First-principles data

Formula	System	Method	Remark	Result
bare (-111) surface of monoclinic HfO2	surface O atom (bonded to 2 Hf, and to Zr of the adsorbate; level with the adsorbate-free surface's top heavy atom) beside the adsorbed product of the step Zr(NMe2)4 → Zr(NMe2)3* + NMe2*, at a coverage of 0.76/nm²	r²SCAN ΔSCF on r²SCAN+rVV10 geometries	its lab check passed, but had no case like this; the product may have lower forms	binding energy Eb of the oxygen 1s level with respect to the vacuum level of the surface without adsorbates (calibrated to one measured line) 535.32 eV; O 1s BE shift from the substrate signal -0.16 eV; O 1s XPS shift due to initial-state effects, measured from the substrate's own peak -0.19 eV; O 1s final-state shift vs. the substrate line 0.03 eV
α-cristobalite SiO2(101) slab terminated by 2.4 Me3SiO and 2.4 OH groups per nm² of surface	O atom (in a molecule with no bond to the surface; bonded to H and C; accepting an H bond from O, donating an H bond to O) of intact adsorbed BuOH, at a coverage of 0.61/nm²	PBEsol ΔSCF on r²SCAN+rVV10 geometries	its lab check passed, but had no case like this; one of several forms of this termination	binding energy Eb of the oxygen 1s level with respect to the vacuum level of the surface without adsorbates (calibrated to one measured line) 537.49 eV; O 1s BE shift from the substrate signal 0.26 eV
(0001)-oriented α-Al2O3 with its surface hydroxylated to 15.3 bridging OH per nm²	surface O atom (bonded to 2 Al, and to Sb of the adsorbate; accepting an H bond from O; level with the adsorbate-free surface's top heavy atom) beside the adsorbed product of the step O-H* + Sb(OEt)3 → O-Sb(OEt)2* + EtOH, at a coverage of 0.73/nm²	PBEsol ΔSCF on r²SCAN+rVV10 geometries	its lab check passed, but had no case like this; the product may have lower forms; less sure, as electrons probably drifted into a level that the hole pulls down	binding energy Eb of the oxygen 1s level with respect to the vacuum level of the surface without adsorbates (calibrated to one measured line) 534.56 eV; O 1s BE shift from the substrate signal 0.22 eV